Simulation summary

Bi on Se's site in free-standing monolayer SnSe (puckered) / r²SCAN+rVV10 / stable charge state at midgap Fermi level: -1 e
single O atom adsorbed on a free-standing 2H-MoS2 monolayer at +4% biaxial strain / rev-vdW-DF2 / stable charge state at midgap Fermi level: 0.00 e
isolated bismuth adatom on an unsupported 2H-WSe2 monolayer / hybrid DFT (HSE06) / stable charge state at midgap Fermi level: 0.00 e / upper end of the range of stable charges: 1 e / lower limit of the stable charge-state range: 0.00 e
P-doped puckered SnS monolayer, P on the S sublattice, free-standing / r²SCAN+rVV10 / stable charge state at midgap Fermi level: -1 e
isolated lithium adatom on an unsupported 2H-MoSe2 monolayer / hybrid DFT (HSE06) / stable charge state at midgap Fermi level: 1 e / upper end of the range of stable charges: 1 e / lower limit of the stable charge-state range: 0.00 e
an adatom of Bi on free-standing monolayer 1T-PtS2 / r²SCAN+rVV10 / stable charge state at midgap Fermi level: 0.00 e
substitutional O at an inner S site in a freestanding TiS3 monolayer / hybrid DFT (HSE06) / stable charge state at midgap Fermi level: 0.00 e / q of the only stable charge state: 0.00 e
O on an outer site of N in free-standing monolayer WSi2N4 / hybrid DFT (HSE06) / stable charge state at midgap Fermi level: 1 e / upper end of the range of stable charges: 1 e / lower limit of the stable charge-state range: -1 e
sulfur occupying one tungsten site in a single layer of 2H-WS2 in vacuum with both in-plane lattice constants expanded by 4% / dielectric-dependent range-separated hybrid r²SCAN (remark: a charge is only barely stable) / stable charge state at midgap Fermi level: 0.00 e / upper end of the range of stable charges: 1 e / lower limit of the stable charge-state range: -1 e
free-standing ML h-BN containing the Ge_B–H adatom complex / r²SCAN+rVV10 / stable charge state at midgap Fermi level: 0.00 e
an adatom of O on free-standing monolayer PdS2 (pentagonal) / rev-vdW-DF2 / stable charge state at midgap Fermi level: 0.00 e
(Zr_MoV_Te) pair in suspended monolayer 2H-MoTe2 / rev-vdW-DF2 / stable charge state at midgap Fermi level: -1 e
vacancy of S beside a vacancy of S in the same plane in free-standing monolayer MoSSe (Janus 2H) / rev-vdW-DF2 / stable charge state at midgap Fermi level: 0.00 e
free-standing 1T-HfSe2 monolayer with an Hf interstitial inside the layer / hybrid DFT (HSE06) (remark: a further charge may be stable) / stable charge state at midgap Fermi level: 2 e / upper end of the range of stable charges: 2 e / lower limit of the stable charge-state range: 0.00 e
Se-doped puckered GeSe monolayer, Se on the Ge sublattice, free-standing / rev-vdW-DF2 / stable charge state at midgap Fermi level: -1 e
C_S point defect in suspended monolayer 1T-ZrS2 / rev-vdW-DF2 / stable charge state at midgap Fermi level: 0.00 e
a vacancy of Te in free-standing monolayer 2H-WTe2 / hybrid DFT (HSE06) / stable charge state at midgap Fermi level: 0.00 e / upper end of the range of stable charges: 0.00 e / lower limit of the stable charge-state range: -1 e
adatom of Bi on free-standing pentagonal monolayer PdSe2 / hybrid DFT (HSE06) / stable charge state at midgap Fermi level: 0.00 e / upper end of the range of stable charges: 1 e / lower limit of the stable charge-state range: -1 e
Ti_Se point defect in suspended monolayer 1T-PtSe2 / r²SCAN+rVV10 / stable charge state at midgap Fermi level: 0.00 e
free-standing InSe monolayer with an O adatom / dielectric-dependent range-separated hybrid r²SCAN / stable charge state at midgap Fermi level: 0.00 e / q of the only stable charge state: 0.00 e
OH_Se substitutional complex in monolayer 1T-ZrSe2 without substrate / hybrid DFT (HSE06) / stable charge state at midgap Fermi level: 1 e / upper end of the range of stable charges: 1 e / lower limit of the stable charge-state range: -1 e
vacancy of S in free-standing monolayer WSSe (Janus 2H) / r²SCAN+rVV10 / stable charge state at midgap Fermi level: 0.00 e
bromine-doped phosphorene, bromine on the phosphorus site, free-standing monolayer / dielectric-dependent range-separated hybrid r²SCAN / stable charge state at midgap Fermi level: 0.00 e / upper end of the range of stable charges: 0.00 e / lower limit of the stable charge-state range: -1 e
Cu_Sn point defect in suspended monolayer 1T-SnS2 / hybrid DFT (HSE06) (remark: a further charge may be stable) / stable charge state at midgap Fermi level: 0.00 e / upper end of the range of stable charges: 2 e / lower limit of the stable charge-state range: -2 e